Crystal  Symmetry  Case  observed  Theory  Remark  Formation energy per atom [eV/atom]
TaC  P63/mmc  started as wurtzite  TaC (Fm-3m): formation enthalpy -144.1 kJ/mol (298 K)  PET-MAD-S 1.6 (machine-learned potential)  -  -0.62
HfMn2Sb2  I4/mmm  -  -  SevenNet-0 (machine-learned potential)  -  -0.02
La3Sb2Te  P-3m1  -  -  OFR2  -  -1.58
Pt3SeS3Te2  P3m1  -  -  r2SCAN+D3(BJ)  -  -0.40
PbHg2SeTe2  P3m1  -  -  MS2  doubtful: it includes the strain energy of another functional's geometry  -0.13
ordered YNi4Si0.5Ge0.5  Immm  -  -  PBEsol  -  -0.59
BaSbH  P1  -  -  AM05  doubtful: it includes the strain energy of another functional's geometry  -0.71
ordered In0.5Al0.5S  C2/m  -  -  r2SCAN+rVV10  -  -1.00
Pb2Hg2SeTe3  R-3m  -  -  PBEsol  -  -0.19
W5S6  P-31c  -  -  r2SCAN  -  -0.19
ordered Ba0.5Sr0.5In2O4  P1  -  -  HSE06  doubtful: it includes the strain energy of another functional's geometry  -1.91
Cd2LuPt  Cmcm  -  -  r2SCAN  -  -0.67